DFT results

Cd4OS3 in Pmn21, no. 31
functional: r2SCAN with HSE06 band edges
p-type Fermi-level pinning energy relative to the valence band maximum: 0.67 eV
n-type doping limit below the CBM: -1.40 eV

Ba3Y2O6 in I4/mmm, no. 139
functional: r2SCAN with HSE06 band edges
p-type Fermi-level pinning energy relative to the valence band maximum: 0.80 eV
n-type doping limit below the CBM: 0.35 eV

La4Zr3O12 in P1, no. 1
functional: r2SCAN with HSE06 band edges
p-type Fermi-level pinning energy relative to the valence band maximum: 1.57 eV
n-type doping limit below the CBM: 1.49 eV

Ag3TaS4 in P-43m
functional: r2SCAN+rVV10 with HSE06 band edges
p-type Fermi-level pinning energy relative to the valence band maximum: 0.08 eV
n-type doping limit below the CBM: 1.11 eV

AgZn2GaSe4 in I-42m, no. 121
functional: r2SCAN with HSE06 band edges
p-type Fermi-level pinning energy relative to the valence band maximum: 0.37 eV
n-type doping limit below the CBM: 0.42 eV

V2O5 in C2/m, no. 12
functional: r2SCAN+rVV10 with HSE06 band edges
p-type Fermi-level pinning energy relative to the valence band maximum: 1.93 eV
n-type doping limit below the CBM: -0.55 eV

Mg2C3 in C2/m, no. 12
functional: r2SCAN with HSE06 band edges
p-type Fermi-level pinning energy relative to the valence band maximum: 0.30 eV
n-type doping limit below the CBM: 0.10 eV

Mg2Si2AsP3 in C2
functional: r2SCAN with HSE06 band edges
p-type Fermi-level pinning energy relative to the valence band maximum: 0.30 eV
n-type doping limit below the CBM: -0.25 eV

Ba2TeSe2 in I4/mmm, no. 139
functional: r2SCAN+rVV10 with HSE06 band edges
p-type Fermi-level pinning energy relative to the valence band maximum: -0.03 eV
n-type doping limit below the CBM: 0.64 eV

PdGeO4 in C2/m, no. 12
functional: r2SCAN+rVV10 with HSE06 band edges
remark: only lower bounds
p-type Fermi-level pinning energy relative to the valence band maximum: 0.89 eV
n-type doping limit below the CBM: -0.72 eV

CuHg2AlS4 in I-4, no. 82
functional: r2SCAN with HSE06 band edges
p-type Fermi-level pinning energy relative to the valence band maximum: 0.33 eV
n-type doping limit below the CBM: 0.10 eV

Cu3GaAl2Se6 in C2, no. 5
functional: r2SCAN with HSE06 band edges
p-type Fermi-level pinning energy relative to the valence band maximum: -0.23 eV
n-type doping limit below the CBM: 0.86 eV

brannerite CdV2O6
functional: r2SCAN with HSE06 band edges
p-type Fermi-level pinning energy relative to the valence band maximum: 1.62 eV
n-type doping limit below the CBM: 0.35 eV

BaCa5Te6 in C2/m, no. 12
functional: r2SCAN+rVV10 with HSE06 band edges
p-type Fermi-level pinning energy relative to the valence band maximum: -0.43 eV
n-type doping limit below the CBM: -1.06 eV

Ca3AlP3 in Pnma, no. 62
functional: r2SCAN with HSE06 band edges
p-type Fermi-level pinning energy relative to the valence band maximum: 0.08 eV
n-type doping limit below the CBM: -0.42 eV